Simulation summary

At the r2SCAN+rVV10//rev-vdW-DF2 level, the reaction Ti(CH3)Cp2* → Ti(CH3)(Cp)* + (Cp)* on Si/Ti-terminated C54-TiSi2(131) (axes a < b < c) (remark: this method puts whole depositions too far uphill; an adsorbate's ring lies on the surface, and has nearly left its metal) shows a reaction energy (each species adsorbed separately) of -1.54 eV.